crystal  space group  case  method  remark  net magnetic moment μ [μ_B/atom]  expt.
orthorhombic CoRu<sub>3</sub>  Imm2, no. 44  uniaxial strain ε = +1.5% along [010]  PBEsol  doubtful  0.2  -
orthorhombic Cr<sub>2</sub>PBr<sub>2</sub>I  Pmm2, no. 25  +3% shear, axes [100] and [001]  LDA  -  1.0  -
hcp Co  P63/mmc  -  PBEsol  -  1.6  saturation moment per atom = 1.71 μB (298 K)
SnReSe4  P-3m1  at 1 GPa  rev-vdW-DF2  -  0.1  -
monoclinic IrRuSr<sub>4</sub>O<sub>8</sub>  C2/m, no. 12  -1% (010) biaxial strain  PBEsol  doubtful  0.1  -
trilayer nickelate La438  -  +1% (100) biaxial strain  PBE  doubtful  0.1  -
Bi1 Ce2 O2  I4/mmm, tetragonal  -  SCAN  -  0.3  -
MnSb<sub>2</sub>F<sub>12</sub>  -  two-dimensional crystal  r²SCAN+rVV10  -  0.3  -
rutile vanadium dioxide  -  +2.25% (110) biaxial strain  PBEsol  -  0.3  -
tetragonal PtMnSr<sub>2</sub>O<sub>6</sub>  P4/mmm, no. 123  -  LAK  -  0.3  -
hexagonal VZrS<sub>4</sub>  P-6m2, no. 187  +0.5% (0001) biaxial strain  r2SCAN  -  0.2  -
MoFeGe  Pnma  -  PBE  -  0.0  -